Compound	System	Functional	Remark	Result
amorphous SiO2 with a surface fluorine density of 4.1 nm⁻²	C atom (bonded to N and 3 C; one of 2 alike) of intact adsorbed Mo(NtBu)2(NMe2)2, coverage 0.69 per nm²	HSE06 ΔSCF on r2SCAN+rVV10 geometries	its lab check passed, but had no case like this; one small patch, and a learned potential made the glass; the surface is metastable, as it has a lower form	C 1s core-level binding energy (CLBE, from the surface's pre-adsorption vacuum level, aligned to one measured peak) 291.89 eV
Ru_i in amorphous TiO2	charge 0, mean over cells	r2SCAN	a learned potential made the glass; a saddle is unconfirmed	strain energy of the amorphous host at the migration saddle point 1.65 eV